Simulation summary

When HfAuZn4 in P6/mmm is calculated with SevenNet-0 (machine-learned potential), the minimum optical phonon frequency ω_min at the Γ point (imaginary modes negative) is 46.06 cm-1.